With HSE06 on r²SCAN geometries, we obtain for an O atom (bonded to 1 In, 1 Ga and 2 Zn; 3.12 Å from the defect) at an O vacancy (charge 0; the missing O was bonded to 3 In and 1 Ga; nearest metals In at 1.6 Å, In at 2.2 Å, In at 2.5 Å, Ga at 2.6 Å and Zn at 3.4 Å) in low-density a-InGaZnO4 model with ρ = 4.75 g·cm⁻³ (remark: such values missed their lab check; a learned potential made the glass; the sign means little, as η is near 1) a quadrupole coupling C_Q of ¹⁷O of 2.82 MHz.